compound  symmetry  system  functional  remark  result  expt.
Ru2FeAl  Fm-3m  +1.6% biaxial strain in the (110) plane, other dimensions held  PBEsol+DMFT  not the ground state  largest lasting moment of a d shell in the paramagnet 2.567 μB; largest instantaneous moment of a d shell 2.811 μB  -
Ge2S3Se  Cm  -  vdW-DF-C09  -  energy of formation -0.39 eV/atom  -
BaRhSeO6  P312  -  MACE-MPA-0 (machine-learned potential)  -  elastic constant C44 27.41 GPa; Poisson's ratio (Hill average) 0.323; longitudinal speed of sound in a polycrystal 5.111 km/s; transverse speed of sound in a polycrystal 2.616 km/s; elastic Debye temperature 354.7 K  -
intermetallic Hf3Sn2  P4/mbm  -  r2SCAN  -  energy of formation -0.36 eV/atom  -
GeSi5  P3m1  uniaxially strained by +2.4% along [11-20], zero transverse strain  Tersoff (force field)  -  energy relative to the unstrained cell 6.136 meV/atom; uniaxial stress, positive in tension 3.959 GPa  -
Cs4HfO4 (cesium hafnium oxide)  C2/m  -  r2SCAN  -  energy of formation -1.88 eV/atom  -
Hf4CdC3 (hafnium cadmium carbide)  P6_3/mmc  -  PET-OMAD-S (machine-learned potential)  -  elastic constant C44 67.09 GPa; Poisson's ratio (Hill average) 0.250; longitudinal speed of sound in a polycrystal 4.599 km/s; transverse speed of sound in a polycrystal 2.655 km/s; elastic Debye temperature 357.8 K  -
SF6  Im-3m  under 6 GPa  rev-vdW-DF2  -  mean electron mass 0.83 m_e  -
intermetallic MnNi6  C2/m  -  LDA  -  calculated band gap 0.00 eV  -
Rb2MoOCl5  I4mm  -  mBJ  -  largest spin moment on one atom 0.943 μB  -
intermetallic Rh3PtAl4  Pmmm  -  SevenNet-0 (machine-learned potential)  doubtful: it relaxed to a cell whose proportions differ from the given one's by over 8%  volume 13.8 Å³/atom  -
Sc2Ga4AlInO12  C2  uniaxial strain ε = +2% along [100]  r2SCAN  -  calculated band gap 3.34 eV  -
LuGe3 (lutetium germanide)  Cmcm  -  PBEsol  -  volume 19.0 Å³/atom  -
KTaN2 (potassium tantalum nitride)  Fd-3m  -  r2SCAN  -  energy of formation -1.03 eV/atom  -
Sr2RhPt3Si4 (strontium rhodium platinum silicide)  P-4m2  -  r2SCAN  -  density of states within about 0.2 eV of the Fermi level 0.459 states/eV per atom  -
intermetallic Cu4Ag3In3Sn2  R3m  -  r2SCAN  -  energy of formation 0.07 eV/atom  -
A15 Ta3Sn  -  uniaxial strain ε = +3% along [111]  HSE06  -  calculated band gap 0.00 eV  unstrained Ta3Sn (A15, Pm-3n): band gap = 0 eV (a metal, no gap)
InPbSb (indium lead antimonide)  P6_3mc  +3% (0001) biaxial strain  TM  doubtful  density of states within about 0.2 eV of the Fermi level 0.437 states/eV per atom  -
MoCu5  P-62m  on the lattice of MoPd5  PBEsol+SOC  -  density of states within about 0.2 eV of the Fermi level 0.686 states/eV per atom  -
intermetallic ScTi4Ga5  P4/mmm  -  PET-OMat-S (machine-learned potential)  without LO-TO splitting  top optical phonon 254 cm-1  -
FeH3 (iron hydride)  Pm-3m  -  WC  -  net moment 0.14 μB/atom  -
AsFCl2  Cm  under 4 GPa  rev-vdW-DF2  -  mean electron mass 0.65 m_e  -
Cs4Ca2Cl4IBr3  Amm2  -  r2SCAN  doubtful  hole mass (harmonic mean over directions) 1.855 m_e  -
VSn2PtS8 (vanadium tin platinum sulfide)  P2/m  uniaxial strain ε = -3.6% along [100]  PBEsol+DMFT  -  calculated band gap 0.00 eV  -
Mg2HfGeO6  R3  +2.4% uniaxial strain along [0001]  PET-MAD-S 1.6+D3(BJ) (machine-learned potential)  -  energy relative to the unstrained cell 4.403 meV/atom; uniaxial stress, positive in tension 5.518 GPa  -
AuVS2  R-3m  -  r2SCAN  -  lattice constant a 3.237 Å; lattice constant c 22.57 Å; density 7.588 g/cm³; mean distance to the nearest neighbour 2.341 Å; shortest distance from V to its first shell of neighbours 2.349 Å; longest distance from V to its first shell of neighbours 2.349 Å  -
FrRb2Ag3Sb2 (francium rubidium silver antimonide)  R-3m  -  r2SCAN  -  volume 35.3 Å³/atom  -
GeCN2  P6_3/mmc  -  r2SCAN  -  volume 13.5 Å³/atom  -
C6Cl2N2S4  P2_1/c  under 4 GPa  r2SCAN+D3(BJ)  -  mean electron mass 0.99 m_e  -
full-Heusler ZrCo2Ga  Fm-3m  -  PBEsol  -  density of states within about 0.2 eV of the Fermi level 0.477 states/eV per atom; mean Fermi velocity 2.960 10⁵ m/s; spin polarisation near the Fermi level 60.74 %; largest spin moment on one atom 0.560 μB; magnetocrystalline anisotropy (positive for an easy axis) 0.000 meV/atom; magnetocrystalline anisotropy per volume (positive for an easy axis) 0.000 MJ/m³  -
Hf4Si2CP  P-3m1  -  revTPSS  -  volume 16.5 Å³/atom  -
intermetallic TiVCu  Cmmm  in the HfTiCu lattice  optB88-vdW  -  density of states within about 0.2 eV of the Fermi level 1.385 states/eV per atom; spin polarisation near the Fermi level 29.87 %; largest spin moment on one atom 0.941 μB  -